Simulation summary

We ran HSE06 on vanadium dioxyfluoride (No. 11) and found that its calculated min. direct gap is 4.29 eV.
We ran r²SCAN with independent particles and HSE06's gap, where absorption reaches 1 per μm on sodium carbide (No. 142) (remark: by direct transitions alone, 0.49 eV above the indirect gap) and found that its absorption onset (α = 1 μm⁻¹) is 5.17 eV.
We ran r²SCAN on ordered Rb0.5K0.5IO3 (No. 146) (remark: with a line 99% as strong at 753 cm⁻¹) and found that its dominant Raman peak position (700–1400 cm⁻¹ window) is 720 cm-1.
When WCrP2 (No. 187) is calculated with r²SCAN, the maximum local magnetic moment is 2.44 μ_B, the saturation magnetisation μ_0M_s is 0.00 T, the magnitude of the spin polarization at the Fermi level is 0.0 % and the lowest energy among non-FM spin configurations, referenced to FM is -92 meV per magnetic atom.